Computed values

When Ba2InTiO6 in Fm-3m is calculated with r2SCAN meta-GGA, the average Bader charge of Ba is 1.59 e, the average Bader charge of In is 1.97 e, the average Bader charge of Ti is 2.33 e and the average Bader charge of O is -1.25 e. We ran r2SCAN meta-GGA on MgCoSi in P4/nmm and found that its average Bader charge of Mg is 1.59 e, its average Bader charge of Co is -0.76 e and its average Bader charge of Si is -0.84 e. We ran r2SCAN meta-GGA on La2PdP2 in P6_3/mmc and found that its average Bader charge of La is 1.69 e, its average Bader charge of Pd is -0.57 e and its average Bader charge of P is -1.41 e. When PaAt4 in C2/m is calculated with r²SCAN+rVV10, the average Bader charge of Pa is 1.95 e and the average Bader charge of At is -0.49 e. We ran r²SCAN+U on YCrWO6 in Pna21 and found that its average Bader charge of Y is 2.29 e, its average Bader charge of Cr is 1.92 e, its average Bader charge of W is 3.20 e and its average Bader charge of O is -1.23 e. We ran r2SCAN meta-GGA on TiRh4Zn3 in I4/mmm and found that its average Bader charge of Ti is 1.56 e, its average Bader charge of Rh is -0.69 e and its average Bader charge of Zn is 0.40 e. When BaCa3S4 in P6_3/mmc is calculated with r²SCAN+rVV10, the average Bader charge of Ba is 1.41 e, the average Bader charge of Ca is 1.52 e and the average Bader charge of S is -1.49 e. When CuMg2GaSe4 in I-42m is calculated with r2SCAN meta-GGA, the average Bader charge of Cu is 0.43 e, the average Bader charge of Mg is 1.64 e, the average Bader charge of Ga is 1.10 e and the average Bader charge of Se is -1.20 e. We ran r2SCAN meta-GGA on YRhGa2 in Cmcm and found that its average Bader charge of Y is 1.69 e, its average Bader charge of Rh is -1.30 e and its average Bader charge of Ga is -0.20 e. When Y6Si2Te3S in C2/m is calculated with r²SCAN+rVV10, the average Bader charge of Y is 1.71 e, the average Bader charge of Si is -2.18 e, the average Bader charge of Te is -1.42 e and the average Bader charge of S is -1.65 e. When Ba2Zn3Ge in Fmmm is calculated with r2SCAN meta-GGA, the average Bader charge of Ba is 1.20 e, the average Bader charge of Zn is -0.41 e and the average Bader charge of Ge is -1.16 e. When Ce2VZnAs2O2 in P-4m2 is calculated with r2SCAN meta-GGA, the average Bader charge of Ce is 1.99 e, the average Bader charge of V is 0.96 e, the average Bader charge of Zn is 0.35 e, the average Bader charge of As is -1.34 e and the average Bader charge of O is -1.31 e. We ran r2SCAN meta-GGA on Ti4Nb3Sn in P4/mmm and found that its average Bader charge of Ti is 0.82 e, its average Bader charge of Nb is -0.65 e and its average Bader charge of Sn is -1.36 e. We ran r2SCAN meta-GGA on YCo2Ni in R-3m and found that its average Bader charge of Y is 1.55 e, its average Bader charge of Co is -0.47 e and its average Bader charge of Ni is -0.61 e. We ran r²SCAN+rVV10 on ScTe3 in P2_1/m and found that its average Bader charge of Sc is 1.62 e and its average Bader charge of Te is -0.54 e. When Hf2Co12Si7 in P-6 is calculated with r2SCAN meta-GGA, the average Bader charge of Hf is 1.81 e, the average Bader charge of Co is -0.46 e and the average Bader charge of Si is 0.28 e. We ran r²SCAN+rVV10 on La7OsCl12 in R-3 and found that its average Bader charge of La is 1.69 e, its average Bader charge of Os is -2.51 e and its average Bader charge of Cl is -0.78 e. We ran r2SCAN meta-GGA on Sc3MgPt2 in Pmc2_1 and found that its average Bader charge of Sc is 1.52 e, its average Bader charge of Mg is 1.46 e and its average Bader charge of Pt is -3.01 e. When Zr4RhC2 in Cmcm is calculated with r2SCAN meta-GGA, the average Bader charge of Zr is 1.62 e, the average Bader charge of Rh is -2.18 e and the average Bader charge of C is -2.14 e. We ran r2SCAN meta-GGA on PuPb3 in Pm-3m and found that its average Bader charge of Pu is 1.17 e and its average Bader charge of Pb is -0.39 e. We ran r2SCAN meta-GGA on AgZn(SO4)2 in C2/m and found that its average Bader charge of Ag is 1.17 e, its average Bader charge of Zn is 1.52 e, its average Bader charge of S is 4.09 e and its average Bader charge of O is -1.36 e. When Fe3Pt2 in I4/mmm is calculated with r2SCAN meta-GGA, the average Bader charge of Fe is 0.53 e and the average Bader charge of Pt is -0.79 e. We ran r²SCAN+U on Cu2ScCrO4 in P-3m1 and found that its average Bader charge of Cu is 0.59 e, its average Bader charge of Sc is 2.07 e, its average Bader charge of Cr is 1.86 e and its average Bader charge of O is -1.28 e. We ran r2SCAN meta-GGA on MoNiPt2 in I4/mmm and found that its average Bader charge of Mo is 1.13 e, its average Bader charge of Ni is 0.10 e and its average Bader charge of Pt is -0.61 e. When ScCu2Ga3 in Immm is calculated with r2SCAN meta-GGA, the average Bader charge of Sc is 1.55 e, the average Bader charge of Cu is -0.61 e and the average Bader charge of Ga is -0.11 e. We ran r2SCAN meta-GGA on Sr2Pt4AgGe3 in P-4m2 and found that its average Bader charge of Sr is 1.45 e, its average Bader charge of Pt is -0.96 e, its average Bader charge of Ag is -0.03 e and its average Bader charge of Ge is 0.32 e. When Ru2O5 in C2/c is calculated with r2SCAN meta-GGA, the average Bader charge of Ru is 2.13 e and the average Bader charge of O is -0.85 e. When HfZn2Ge in P4/mmm is calculated with r2SCAN meta-GGA, the average Bader charge of Hf is 1.37 e, the average Bader charge of Zn is -0.23 e and the average Bader charge of Ge is -0.90 e. We ran r2SCAN meta-GGA on Pd2SbTe2 in C2/m and found that its average Bader charge of Pd is -0.26 e, its average Bader charge of Sb is 0.46 e and its average Bader charge of Te is 0.03 e. We ran r2SCAN meta-GGA on ScRu4Sn6 in I-42m and found that its average Bader charge of Sc is 1.61 e, its average Bader charge of Ru is -0.86 e and its average Bader charge of Sn is 0.31 e. We ran r²SCAN+U+rVV10 on Sr2CuO2I2 in I4/mmm and found that its average Bader charge of Sr is 1.54 e, its average Bader charge of Cu is 1.03 e, its average Bader charge of O is -1.32 e and its average Bader charge of I is -0.73 e. When MgHfAgAu in F-43m is calculated with r2SCAN meta-GGA, the average Bader charge of Mg is 1.59 e, the average Bader charge of Hf is 1.65 e, the average Bader charge of Ag is -1.18 e and the average Bader charge of Au is -2.07 e.